Calculated properties

Calculations on a substitutional Li impurity at the Al site (Li<sub>Al</sub>) in wurtzite aluminum nitride (charge +1, spin 3/2, about C3v symmetry, nucleus: N with 4 Al at 1.88 to 1.90 Å, 2.93 Å from the atom with the most spin, mean of 6 alike) with r²SCAN on HSE06 geometries (remark: in a test radical the isotropic part was over 25% off the all-electron value) yield a ¹⁴N isotropic hyperfine coupling constant of 1.12 MHz and a ¹⁴N anisotropic hyperfine constant b (A∥ = a + 2b) of 0.96 MHz.